First-principles data

Formula, Space group, Case, Theory, Remark, Surface energy per unit area [J m-2]
Tb₂Fe₁₂As₇, "P6̄, No. 174", (213̄0) surface plane, r²SCAN, -, 1.3
AgHgCdInS₄, "Pc, No. 7", (100) surface plane, r²SCAN+rVV10, -, 0.5
NiCr₂O₇ (nickel(II) dichromate), "P2₁, No. 4", (100) surface plane, r²SCAN+U, -, 0.4
KTaSe₂, "P6₃/mmc, No. 194", (0001) surface plane, r²SCAN+rVV10, may be polar, 1.1
GaTe (gallium monotelluride), "P3̄m1, No. 164", (0001) surface plane, r²SCAN+rVV10, -, 0.1
SrIn2P2, P63/mmc, (20-21) surface, r²SCAN+rVV10, may be polar, 0.9
ErMgHg₂, "Fm3̄m, No. 225", (110) surface plane, r²SCAN, -, 1.0
ZrCoBi, "F4̄3m, No. 216", "(210) surface plane, spin polarization neglected", r²SCAN, -, 1.8